Crystal	Space group	System	Functional	Calculated band gap [eV]
Cu3O2F2 (0 1 0) surface	P2_1/c, no. 14	film thickness 6.0 Å	r2SCAN meta-GGA	0.79
Mg2CoSn	P6_3/mmc, no. 194	-	HSE06 hybrid DFT	0.00
ordered Cd0.5Zn0.5GeO3 (0 0 1) surface	C2/c, no. 15	film thickness 5.3 Å	HSE06 hybrid DFT	2.58
NiAgIn2 (0 1 0) surface	Imm2, no. 44	film thickness 4.3 Å	HISS	0.00
KLiRhF6	P312, no. 149	-	GAM	0.00
LaAl3S6	R3, no. 146	-	OFR2	2.15
Mn2Co2Ni2Au2N	Fmmm, no. 69	-	GGA-PBEsol	0.00
ordered Hg0.5Zn0.5S (1 1 0) surface	Pmn2_1, no. 31	film thickness 10.6 Å	HSE06 hybrid DFT	1.76
IrB	Cmcm	-	DFT-LDA	0.00
MgSbSe2I (1 0 0) surface	C2/m, no. 12	film thickness 13.2 Å	GW (G0W0 from PBEsol)	1.94
Bi4Se3O4	Amm2	-	r²SCAN0	2.16
SrCaPtAu (1 1 0) surface	F-43m, no. 216	film thickness 7.6 Å	HSE06 hybrid DFT	0.00
ordered Mg0.8Zn0.2S0.2Te0.4Se0.4	P1, no. 1	-	PBEsol+D3(BJ)	2.06
Sc4ZrN5 (0 1 0) surface	Immm, no. 71	film thickness 4.5 Å	HSE12s	0.00
Ca4Mg3	R-3, no. 148	-	HSE06 hybrid DFT	0.00
Hf2In5 (1 0 0) surface	P4/mbm, no. 127	film thickness 15.3 Å	HSE06 hybrid DFT	0.00